PET-MAD-S 1.6 (machine-learned potential) run on SnSi5Ge6 (C2, #5), -1% biaxial strain in the (010) plane finished: softest optical mode frequency at q = 0 (negative if unstable) = 77.48 1/cm
r²SCAN run on Ba4Cr6MoO16 (Fmm2, #42) finished: largest local magnetic moment (spin contribution) = 2.730 μ_B
HSE run on Mn2ZrSnO6 (R3, #146) finished: calculated minimum vertical band gap = 3.433 eV, largest local magnetic moment (spin contribution) = 4.555 μ_B
GGA-PBEsol run on Ga5AlSb6 (P3m1, #156), -1.5% biaxial strain in the (11-20) plane (remark: doubtful: the gap is so narrow that the bands may be crossed or inverted) finished: calculated minimum vertical band gap = 0.131 eV
GGA-PBEsol run on InAlO3 (R32, #155), on the lattice of InGaO3 finished: mean nearest-neighbour distance = 2.013 Å, average Al-site bond length (6 nearest neighbors) = 1.993 Å
GGA-PBE run on Ag2CuSn (Pmm2, #25), +3% biaxial strain in the (010) plane finished: electronic DOS in a window of about ±0.2 eV centered on the Fermi energy = 0.296 states/eV per atom, direction-averaged in-plane stress σ_ip (positive for tension) = 3.377 GPa
GGA-PBEsol run on ZrW2MoN4 (P2/m, #10), +1.6% uniaxial strain along [100] finished: maximum first-shell Zr–neighbour separation r_max = 2.261 Å, average lateral strain = -0.438 %
HSE06@PBE run on CdZn2O3 (P6_3mc, #186), +2.4% uniaxial strain along [0001], other dimensions held finished: calculated energy gap = 1.6 eV
GGA-PBEsol run on Sr2HfZrO6 (P4/mmm, #123), on the lattice of Ba2HfZrO6 finished: softest optical mode frequency at q = 0 (negative if unstable) = -71.49 1/cm, mean high-frequency relative permittivity = 4.546, static refractive index n(0) averaged over directions = 2.132, double refraction (n_e − n_o) = -0.002
r2SCANh run on ordered Sr0.75Ca0.25Se (Cmmm, #65), -0.8% biaxial strain in the (001) plane finished: calculated minimum vertical band gap = 3.159 eV
GGA-PBEsol run on HfZrCN (P2/m), -0.5% uniaxial strain along [001] finished: calculated energy gap = 0.0 eV
GGA-PBEsol run on NbWO5 (I4mm, #107), at 1.5 GPa finished: unit-cell parameter a = 5.235 Å, cell length c = 9.252 Å, ρ = 4.672 g/cm3, mean nearest-neighbour distance = 1.867 Å, minimum distance from Nb to its nearest neighbors = 1.893 Å, maximum first-shell Nb–neighbour separation r_max = 1.930 Å
LDA run on Sr2AsF (P4/mmm) finished: softest optical mode frequency at q = 0 (negative if unstable) = -26.34 1/cm
PET-OMAD-S (machine-learned potential) run on Ru3Sb4 (C2/m, #12), +2.25% uniaxial strain along [010] finished: ΔE vs. the undeformed cell = 3.323 meV atom⁻¹, uniaxial tensile stress (negative in compression) = 2.606 GPa
GGA-PBE run on Al2AsSb (R3m), -1.5% biaxial strain in the (0001) plane finished: lattice strain Δd/d_0 of the (0001) planes = 0.773 %
HSE06@PBE run on TaNbO5 (Pmc2_1, #26), -3% uniaxial strain along [100] finished: calculated minimum vertical band gap = 3.817 eV
vdW-DF2 run on Sr2BiTaO6 (Pmm2), at 8 GPa (remark: doubtful: it relaxed to a cell whose proportions differ from the given one's by over 8%) finished: calculated energy gap = 1.7 eV
PET-OMat-S (machine-learned potential) run on L12 NiAu3 finished: arithmetic mean of the Voigt and Reuss shear moduli = 25.10 GPa, Young's modulus E in the Hill approximation = 71.24 GPa, elastic stiffness constant C11 = 165.5 GPa, elastic stiffness constant C12 = 138.0 GPa, elastic stiffness constant C44 = 37.51 GPa, Poisson's ratio (Voigt–Reuss–Hill average) = 0.419
GGA-PBE run on B3 zinc monoxide (remark: doubtful) finished: static ε_r = 12; vs experiment: ZnO (P63mc): static permittivity 8.75
GGA-PBEsol run on CaZnO2 (P-4m2, #115) finished: cell volume per atom = 13 Å^3/atom
r²SCAN run on Na2AgSbBr6 (Fm-3m) finished: E_form = -1.0 eV atom⁻¹
r²SCAN run on TiSnS4, two-dimensional structure, -1.2% biaxial strain in its plane finished: ionization potential (IP) = 6.6 eV
vdW-DF-C09 run on lead zirconate titanate 50/50 (Amm2, #38) finished: hole effective mass m_h* harmonically averaged over directions = 0.548 mₑ
GGA-PBE run on Sr2NiGe3 (Pnnm) finished: E_form = -0.5 eV atom⁻¹
vdW-DF-C09 run on B2NSb (P-3m1, #164) finished: electronic DOS in a window of about ±0.2 eV centered on the Fermi energy = 0.209 states/eV per atom
r²SCAN run on Ga4Sn3Ge (I-42m) finished: cell volume per atom = 22 Å^3/atom
MACE-MPA-0 (machine-learned potential) run on CdHgPBr (Pmm2, #25) (remark: without LO-TO splitting) finished: highest Γ-point phonon frequency = 358 1/cm
GGA-PBEsol run on MnFePdNi5 (Immm, #71) finished: cell volume per atom = 11 Å^3/atom
GGA-PBE run on ScInGa2O6 (R3, #146), +2.4% biaxial strain in the (0001) plane, other dimensions held finished: ΔE vs. the undeformed cell = 16.58 meV atom⁻¹, direction-averaged in-plane stress σ_ip (positive for tension) = 9.659 GPa
MACE-MPA-0 (machine-learned potential) run on NiZnTe2 (R3m, #160) finished: softest optical mode frequency at q = 0 (negative if unstable) = 48.00 1/cm
EAM (force field) run on TiCoCu (Imma, #74) finished: arithmetic mean of the Voigt and Reuss shear moduli = 61.78 GPa, Young's modulus E in the Hill approximation = 161.8 GPa, Poisson's ratio (Voigt–Reuss–Hill average) = 0.309, polycrystalline longitudinal sound velocity = 5.622 km s⁻¹, v_t (polycrystal) = 2.953 km s⁻¹, θ_D from the mean sound velocity = 414.9 K
r²SCAN run on ordered Ge0.5Si0.5O2 (C2, #5), +4.5% uniaxial strain along [001] finished: ρ = 2.779 g/cm3, mean nearest-neighbour distance = 1.658 Å, minimum distance from Si to its nearest neighbors = 1.616 Å, maximum first-shell Si–neighbour separation r_max = 1.625 Å, average lateral strain = -2.618 %